1. KTlS<sub>5</sub> [Cm]: HLE16 average ε<sub>∞</sub> 3.582, direction-averaged n(0) 1.893
2. Ti<sub>2</sub>Rh<sub>2</sub>BiAs [P-4m2]: DFT (r2SCAN) (remark: doubtful) average ε<sub>∞</sub> 18.88, direction-averaged n(0) 4.345
3. Sr<sub>2</sub>InO<sub>3</sub>H [I4mm]: r²SCAN+D3(BJ) average ε<sub>∞</sub> 3.770, direction-averaged n(0) 1.942, optical anisotropy Δn (n<sub>e</sub> − n<sub>o</sub>) 0.015
4. ScAsO<sub>3</sub> [R3m]: HLE16 average ε<sub>∞</sub> 3.632, direction-averaged n(0) 1.906, optical anisotropy Δn (n<sub>e</sub> − n<sub>o</sub>) -0.177
5. ordered Cs<sub>0.5</sub>Li<sub>0.5</sub>I [Immm]: DFT (PBEsol) average ε<sub>∞</sub> 3.237, direction-averaged n(0) 1.799
6. Sc<sub>4</sub>GeO<sub>8</sub> [C2/m]: r²SCAN+D3(BJ) average ε<sub>∞</sub> 4.080, direction-averaged n(0) 2.020
7. Ga<sub>3</sub>ScO<sub>6</sub> [R-3]: DFT (r2SCAN) average ε<sub>∞</sub> 4.213, direction-averaged n(0) 2.053, optical anisotropy Δn (n<sub>e</sub> − n<sub>o</sub>) -0.028
8. BaPbSn<sub>2</sub>F<sub>8</sub> [Imm2]: DFT (r2SCAN) average ε<sub>∞</sub> 2.915, direction-averaged n(0) 1.707
9. BaSrAg<sub>2</sub>S<sub>2</sub>Se [Cm]: DFT (PBEsol) (remark: doubtful) average ε<sub>∞</sub> 7.413, direction-averaged n(0) 2.723
10. RbLiCdS<sub>2</sub> [I-4m2]: r²SCAN+D4 average ε<sub>∞</sub> 4.094, direction-averaged n(0) 2.023, optical anisotropy Δn (n<sub>e</sub> − n<sub>o</sub>) -0.152
11. AgCd<sub>2</sub>InSe<sub>2</sub>S<sub>2</sub> [Fmm2]: DFT (r2SCAN) (remark: doubtful) average ε<sub>∞</sub> 6.604, direction-averaged n(0) 2.570
12. ordered K<sub>0.5</sub>Li<sub>0.5</sub>TaO<sub>3</sub> [Fm-3m]: r²SCAN+D3(BJ) average ε<sub>∞</sub> 4.788, direction-averaged n(0) 2.188, optical anisotropy Δn (n<sub>e</sub> − n<sub>o</sub>) 0.000
13. Cs<sub>2</sub>SrF<sub>4</sub> [I4/mmm], +1% biaxial strain in the (001) plane, other dimensions held: DFT (PBEsol) average ε<sub>∞</sub> 2.263, direction-averaged n(0) 1.504, optical anisotropy Δn (n<sub>e</sub> − n<sub>o</sub>) 0.020
14. CsNaGe2H6 [Pm]: BLYP average ε<sub>∞</sub> 3.191, direction-averaged n(0) 1.786
15. Mg2AuGaS4 [I-42m]: HLE16 average ε<sub>∞</sub> 4.361, direction-averaged n(0) 2.088, optical anisotropy Δn (n<sub>e</sub> − n<sub>o</sub>) -0.106
16. NaIrS<sub>2</sub> [P-3m1]: DFT (PBEsol) (remark: doubtful) average ε<sub>∞</sub> 10.03, direction-averaged n(0) 3.167